1. Y2CuZnAs2O2 [P-4m2], +1.6% biaxial strain in the (110) plane: DFT-r2SCAN strain perpendicular to the (110) plane -1.021 %
2. NbRhSi [F-43m]: DFT-r2SCAN mass per unit volume 7.328 g/cm3, average nearest-neighbor distance 2.545 angstrom, a 5.876 angstrom, average Si-site bond length (4 nearest neighbors) 2.545 angstrom
3. LiInO₂ [No. 122]: DFT-r2SCAN mean high-frequency relative permittivity 3.708, orientationally averaged refractive index in the long-wavelength limit 1.926, extraordinary minus ordinary refractive index 0.043
4. Ag₂HSeI [No. 11]: DFT-PBEsol (remark: without LO-TO splitting) maximum zone-center phonon frequency (no LO-TO splitting) 2229 1/cm
5. LaCuGa [No. 44], on the lattice of LaPdGa: DFT-PBEsol density of electronic states g(E) within roughly 0.4 eV on either side of the Fermi level 0.646 states/eV per atom, directionally averaged bare plasma frequency 2.763 eV, product of resistivity and electron mean free path, averaged over directions 24.25 10⁻¹⁶ Ω m²
6. SrZn₂AlGe [No. 107]: DFT-PBEsol (remark: without LO-TO splitting) maximum zone-center phonon frequency (no LO-TO splitting) 323 1/cm
7. Mo₂InGaO₆ [No. 6]: PBEsol+SOC density of electronic states g(E) within roughly 0.4 eV on either side of the Fermi level 0.313 states/eV per atom, maximum atom-resolved spin moment 1.738 Bohr magnetons, largest absolute orbital contribution to an atom's magnetic moment 0.089 Bohr magnetons
8. Ti₃AlC [No. 221], +0.75% uniaxial strain along [110]: DFT-r2SCAN lowest Γ-point phonon frequency excluding acoustic modes (imaginary reported as negative) 220.0 1/cm
9. Sc₂GeS₄ [No. 12]: DFT-PBEsol mass per unit volume 3.302 g/cm3, average nearest-neighbor distance 2.530 angstrom, a 13.82 angstrom, lattice parameter b 3.682 angstrom, c 6.378 angstrom, β (conventional cell) 115.7 degrees
10. AgInTe₂ [No. 121], +1% biaxial strain in the (110) plane, other dimensions held: DFT-r2SCAN ε(0) 10.9 [experimental value: unstrained AgInTe2 (I-42d): static permittivity 16.1 (298 K)]
11. LaPdPb₂Si [No. 107], on the lattice of LaPdGe2Si: DFT-HSE06 (remark: without LO-TO splitting) maximum zone-center phonon frequency (no LO-TO splitting) 499 1/cm
12. Zr₃S₂Se₄ [No. 146], -2% uniaxial strain along [0001]: DD-RSH-CAM theoretical energy band gap 1.17 eV
13. L12 TiCo3 [Pm-3m]: LAK (remark: doubtful) magnetic moment per atom 0.71 μ_B/atom
14. Ti2PtAl5 [Cmmm]: mBEEF density of electronic states g(E) within roughly 0.2 eV on either side of the Fermi level 0.371 states/eV per atom
15. RbTlO [No. 160]: DFT (LDA) elastic modulus C13 19.28 GPa, elastic modulus C33 63.63 GPa, elastic modulus C44 14.43 GPa, VRH Poisson's ratio 0.294, longitudinal wave velocity of the polycrystalline aggregate 2.755 km s⁻¹, aggregate shear-wave velocity V_S 1.489 km s⁻¹
16. NbAuAl [P63/mmc]: OFR2 cell volume per atom 16.4 Å³/atom
17. Mg3WAs3 [Cmcm]: DFT-r2SCAN cell volume per atom 20.0 Å³/atom
18. MgCu₂In₂S₅ [No. 8], +4.5% biaxial strain in the (010) plane, other dimensions held: DFT-PBEsol lowest Γ-point phonon frequency excluding acoustic modes (imaginary reported as negative) 51.19 1/cm
19. TaRh2Ga [P4/mmm]: optB88-vdW density of electronic states g(E) within roughly 0.2 eV on either side of the Fermi level 0.468 states/eV per atom, average Fermi velocity 6.175 10⁵ m/s
20. MnHfF₆ [No. 225]: DFT-HSE06 theoretical energy band gap 5.93 eV
21. hexagonal La₂O₃: OFR2 theoretical energy band gap 3.85 eV [experimental value: band gap 5.5 eV]
22. LaPbSbO₆ [No. 149]: BLYP ε(0) 17.1
23. MgTi₂O₅ [No. 63], on the lattice of MgCr2O5: DFT-r2SCAN theoretical energy band gap 3.14 eV [experimental value: unstrained MgTi2O5 (pseudobrookite, Cmcm): band gap 3.4 eV]
24. Sc3Pt2 [P-3m1]: PET-OMat-S (machine-learned potential) (remark: without LO-TO splitting) maximum zone-center phonon frequency (no LO-TO splitting) 244 1/cm